{"formula": "BaSrInGaO5", "sg": "#8", "xc": "MACE-MPA-0 (machine-learned potential)", "polycrystalline transverse sound velocity [km s⁻¹]": 2.794, "elastic Debye temperature θD [K]": 369.9}
{"formula": "Sr6Hg4Sn3Ge", "sg": "#5", "xc": "PET-MAD-S 1.6 (machine-learned potential)", "polycrystalline transverse sound velocity [km s⁻¹]": 1.786, "elastic Debye temperature θD [K]": 186.2}
{"formula": "RuSnPb", "sg": "Ima2", "xc": "r²SCAN", "polycrystalline transverse sound velocity [km s⁻¹]": 2.197, "elastic Debye temperature θD [K]": 265.9}
{"formula": "Ti2AgAu3Ga2", "sg": "P4mm", "xc": "MACE-MPA-0 (machine-learned potential)", "polycrystalline transverse sound velocity [km s⁻¹]": 1.407, "elastic Debye temperature θD [K]": 183.9}
{"formula": "CsRbSnBr6", "sg": "#216", "xc": "GGA-PBEsol", "polycrystalline transverse sound velocity [km s⁻¹]": 1.214, "elastic Debye temperature θD [K]": 123.9}
{"formula": "Zn12SiGe5O24", "sg": "#1", "xc": "rigid-ion Morse (force field)", "remark": "doubtful: the cell isn't fully relaxed", "polycrystalline transverse sound velocity [km s⁻¹]": 2.649, "elastic Debye temperature θD [K]": 377.9}
{"formula": "CsKO", "sg": "#12", "xc": "r²SCAN", "remark": "doubtful: it relaxed to a cell whose proportions differ from the given one's by over 8%", "polycrystalline transverse sound velocity [km s⁻¹]": 1.138, "elastic Debye temperature θD [K]": 121.3}
{"formula": "Cu2AgAuGa4O8", "sg": "#12", "xc": "MACE-MPA-0 (machine-learned potential)", "polycrystalline transverse sound velocity [km s⁻¹]": 2.545, "elastic Debye temperature θD [K]": 371.1}
{"formula": "Zr4IrPtNi2Ge8", "sg": "#8", "xc": "MACE-MPA-0 (machine-learned potential)", "polycrystalline transverse sound velocity [km s⁻¹]": 2.094, "elastic Debye temperature θD [K]": 267.8}
{"formula": "AlInV2O8", "sg": "#12", "xc": "MACE-MPA-0 (machine-learned potential)", "polycrystalline transverse sound velocity [km s⁻¹]": 3.541, "elastic Debye temperature θD [K]": 500.1}
{"formula": "Ir8Ag5Rh", "sg": "#38", "xc": "PET-OMat-S (machine-learned potential)", "polycrystalline transverse sound velocity [km s⁻¹]": 2.205, "elastic Debye temperature θD [K]": 293.6}
{"formula": "Cu3Au5", "sg": "#38", "xc": "PET-MAD-S 1.6 (machine-learned potential)", "polycrystalline transverse sound velocity [km s⁻¹]": 1.235, "elastic Debye temperature θD [K]": 166.9}
{"formula": "V2W6Sn", "sg": "#71", "xc": "PET-OMAD-S (machine-learned potential)", "polycrystalline transverse sound velocity [km s⁻¹]": 2.428, "elastic Debye temperature θD [K]": 324.4}
{"formula": "Si6CSn4Ge", "sg": "#1", "xc": "SevenNet-0 (machine-learned potential)", "polycrystalline transverse sound velocity [km s⁻¹]": 2.264, "elastic Debye temperature θD [K]": 267.8}
{"formula": "In5P4As", "sg": "#82", "xc": "GGA-PBEsol", "polycrystalline transverse sound velocity [km s⁻¹]": 2.518, "elastic Debye temperature θD [K]": 283.1}
{"formula": "Nb12Cu3Pb", "sg": "#202", "xc": "PET-MAD-S 1.6 (machine-learned potential)", "polycrystalline transverse sound velocity [km s⁻¹]": 1.898, "elastic Debye temperature θD [K]": 246.4}
{"formula": "PtCoGe", "sg": "#156", "xc": "r²SCAN", "remark": "doubtful: it relaxed to a cell whose proportions differ from the given one's by over 8%", "polycrystalline transverse sound velocity [km s⁻¹]": 1.753, "elastic Debye temperature θD [K]": 242.9}
{"formula": "NiPd7Cu2Ag2", "sg": "#1", "xc": "EAM (force field)", "polycrystalline transverse sound velocity [km s⁻¹]": 1.985, "elastic Debye temperature θD [K]": 274.1}
{"formula": "MnCo5Ga4", "sg": "#123", "xc": "GGA-PBEsol", "polycrystalline transverse sound velocity [km s⁻¹]": 3.059, "elastic Debye temperature θD [K]": 452.7}
{"formula": "Sn3Ge2", "sg": "Imm2", "xc": "PET-OMAD-S (machine-learned potential)", "polycrystalline transverse sound velocity [km s⁻¹]": 1.935, "elastic Debye temperature θD [K]": 208.1}
{"formula": "Sn3GeSi9C", "sg": "#8", "xc": "GGA-PBEsol", "polycrystalline transverse sound velocity [km s⁻¹]": 3.518, "elastic Debye temperature θD [K]": 422.1}
{"formula": "SrPb3Cu2O4F4", "sg": "#38", "xc": "SevenNet-l3i5 (machine-learned potential)", "polycrystalline transverse sound velocity [km s⁻¹]": 1.936, "elastic Debye temperature θD [K]": 259.0}
{"formula": "Cu2GaBSe2S2", "sg": "#40", "xc": "PET-MAD-S 1.6 (machine-learned potential)", "polycrystalline transverse sound velocity [km s⁻¹]": 2.701, "elastic Debye temperature θD [K]": 343.6}
{"formula": "Pd4SnPb", "sg": "#31", "xc": "PET-MAD-S 1.6 (machine-learned potential)", "polycrystalline transverse sound velocity [km s⁻¹]": 1.357, "elastic Debye temperature θD [K]": 176.4}